RPBE at r2SCAN's lattice predicts that a substitutional magnesium impurity at the silicon site complexed with interstitial fluorine in 4H-silicon carbide (4H polytype, charge +1, C1 but nearly Cs symmetry, local vibrational mode: the 2nd highest of 5, mostly of atoms other than the defect's F and Mg, in a phonon gap) (remark: its lab check passed, but had no case like this; the ground state's spin is unsure) has a harmonic wavenumber of 682 cm-1. r2SCAN ΔSCF predicts that an In atom (neighbours O at 2.05, 2.08, 2.15, 2.43 and 2.45 Å; H at 1.90 Å; nearest metal In at 3.13 Å; 1.9 Å from the defect) at an O vacancy holding one H (charge +1; as H on metal; the missing O was bonded to 4 In; nearest metals In at 2.0 Å, In at 2.3 Å, In at 2.5 Å, In at 2.9 Å and Zn at 3.4 Å) in amorphous ternary oxide containing indium and zinc in a mole ratio of 5 to 1 (remark: not checked against measurements; a learned potential made the glass; without the cell's charged background, about 0.2 eV higher per unit of positive charge) has a core-level In 3d binding-energy shift (relative to its element's mean in the defect-free film) of -0.10 eV. r2SCAN ΔSCF gives a Ga atom (with a share of the trapped electrons; neighbours O at 1.91, 1.93 and 1.96 Å; nearest metal Zn at 2.55 Å; 1.65 Å from the defect) at an O vacancy with one H 2.5 Å away (charge -1; as H on metal; the missing O was bonded to 1 Ga and 2 Zn; the metals nearest to the vacant site are Zn at 1.3 Å, Ga at 1.7 Å, Ga at 2.8 Å, Zn at 2.9 Å and Zn at 3.4 Å) in a-InGaZnO (In:Ga:Zn = 1:3:6) (remark: not checked against measurements; a learned potential made the glass; metals trap two of the electrons, and in HSE06 such forms are almost never as stable as charge +1; without the cell's charged background, about 0.2 eV higher per unit of positive charge) a core-level Ga 2p binding-energy shift (relative to its element's mean in the defect-free film) of -0.48 eV. PBEsol on r2SCAN geometries gives substitutional V on the Zr site in amorphous Ru50Zr50 (sample mean, one value per site) (remark: not checked against measurements; a learned potential made the glass; only 1 site gave a value) a substitution energy (against bulk V and bulk Zr) of 1.22 eV. r2SCAN + T-matrix and Boltzmann transport gives a substitutional manganese impurity at the tin site in rutile tin dioxide [P4_2/mnm, No. 136] (charge state 0, 3 unpaired spins, defect concentration 1e20 cm⁻³, isotropic average) (remark: this method missed its lab check; leaves out scattering by the defect's spin or reorientation) a lattice thermal conductivity at 300 K (free paths limited by boundaries to 20 nm) of 10.9 W/(m K), a lattice thermal conductivity at 300 K (free paths limited by boundaries to 100 nm) of 20.4 W/(m K) and a lattice thermal conductivity at 300 K (free paths limited by boundaries to 1000 nm) of 32.3 W/(m K). DFT (r2SCAN) predicts that an O atom (bonded to 4 In; 3.43 Å from the defect) at interstitial H (charge -1; as a hydroxyl; nearest metals Zn at 2.5 Å, In at 2.6 Å, In at 2.8 Å, In at 2.9 Å and In at 3.3 Å) in amorphous In-Ga-Zn oxide (In:Ga:Zn = 10:1:1) (remark: not checked against measurements; a learned potential made the glass; it may ionize in a larger cell; metals trap two of the electrons, and in HSE06 such forms are almost never as stable as charge +1; without the cell's charged background, about 0.2 eV higher per unit of positive charge; with the core hole its sign may differ) has an initial-state O 1s binding-energy shift (relative to its element's mean in the defect-free film) of -0.45 eV and an initial-state O 1s binding-energy shift (relative to the same atom without the defect) of -0.21 eV. rev-vdW-DF2//r2SCAN+rVV10 predicts that the removal of one surface atom as CF2(g) on diamond(111), with one H on each top C atom, after adsorbing 2.3 HF per nm² (in-plane supercell area: 0.88 nm2) (remark: not checked against measurements; a rebuilt layer, which a real surface needn't reach; an upper bound) has a removal energy (at the easiest site found, with any ligands taken from the surface) of 6.13 eV. ωB97X-D3(BJ) gives the abstraction saddle point of the gas-phase reaction Ga(C2H5)3 + CF3 → Ga(C2H4)(C2H5)2 + CHF3 (doublet reaction channel) a magnitude of the imaginary frequency of 1475 cm-1, a total Hirshfeld charge on the first reactant's atoms of 0.00 e and a net spin population on the first reactant's atoms of 0.49. ωB97X-D3(BJ) gives gaseous WO2(NEt2)2⁻ (doublet, anion of: bis(diethylamido)dioxotungsten) a lowest Hirshfeld spin population on one diethylamido ligand of 0.09 and a highest Hirshfeld spin population on one diethylamido ligand of 0.11. TASK on r2SCAN geometries gives gallium-doped Zn2SnO4 (P4122) with Ga substituting on 3.12% of Zn sites (7.7×10²⁰ cm⁻³) (neutral dopant in a periodic supercell, site coordinated by 6 O, undoped r2SCAN lattice parameters, site symmetry 2, without SOC) (remark: not checked against measurements; another form is close in energy, and other methods may prefer it) a Fermi level above the conduction band edge of 0.890 eV. optB88-vdW//rev-vdW-DF2 gives SiH2Cl adsorbed on Ru/Si-terminated CsCl-type RuSi(110) precovered with 6.2 CO per nm² (periodic surface cell of 0.97 square nanometres) (remark: the same calculation in rev-vdW-DF2 missed its lab check on clean surfaces) a formation energy (against SiH4(g), HCl(g) and H2(g)) of -1.84 eV and a change in adsorption energy from the clean surface (positive if weaker) of 0.30 eV. LAK on r2SCAN geometries gives a Zn atom (bonded to 5 O; 2.94 Å from the defect) at an O vacancy (charge 0; the missing O was bonded to 4 Zn; nearest metals Zn at 1.5 Å, Zn at 1.6 Å, Zn at 1.7 Å, Zn at 2.9 Å and Zn at 3.2 Å) in amorphous In-Ga-Zn oxide (In:Ga:Zn = 5:1:6) (remark: such values missed their lab check; a learned potential made the glass; the sign means little, as η is near 1) a quadrupole coupling C_Q of ⁶⁷Zn of -24.6 MHz.